Simulation summary

Calculations on electrons in Sr3Sn2O7 (I4/mmm) with r2SCAN + spin-orbit coupling yield a maximum power factor divided by relaxation time at 300 K of 2.5 ×10¹⁰ W/(m K² s), a maximum power factor divided by relaxation time at 600 K of 6.9 ×10¹⁰ W/(m K² s) and a maximum power factor divided by relaxation time at 900 K of 12 ×10¹⁰ W/(m K² s).
With r²SCAN, we obtain for HgGa4P4Se (R3m) (at 600 K) a median speed of heat-carrying phonons along the highest-κ direction of 1.8 km/s and a τ_median of heat carriers along the axis of largest κ of 4.5 ps.
Calculations on valence-band holes in GeAsTe3 (No. 162) with HSE06 + spin-orbit coupling yield a maximum power factor divided by relaxation time at 300 K of 13 ×10¹⁰ W/(m K² s), a maximum power factor divided by relaxation time at 600 K of 28 ×10¹⁰ W/(m K² s) and a maximum power factor divided by relaxation time at 900 K of 44 ×10¹⁰ W/(m K² s).
Calculations on Er2OS2 (No. 14) (temperature: 600 K) with r²SCAN yield a frequency at 50% cumulative lattice thermal conductivity of 44 cm-1 and a frequency at 90% cumulative lattice thermal conductivity of 137 cm-1.